Simulation summary

r2SCAN gives a LaMo2Si2C(001) slab (space group P4/mmm, No. 123) (remark: on (001), with the saddle 0.17 eV below the gas) a barrier to splitting gaseous H2 in r2SCAN of 0 eV.
r2SCAN gives a PaSnGe(021) slab (space group Cmcm, No. 63) (remark: on (021), next to Pa and Sn) a barrier to splitting gaseous H2 in r2SCAN of 0 eV, a barrier to splitting adsorbed H2 in r2SCAN of 0.23 eV, a transition-state energy for splitting H2 in r2SCAN of 0.00 eV and an energy of H2's fragments side by side in r2SCAN of -0.38 eV.
r2SCAN predicts that the (110) surface of Y2C3 (space group I-43d) (remark: on the first side of (110), with the saddle 0.15 eV below the gas) has a barrier to splitting gaseous H2 in r2SCAN of 0 eV.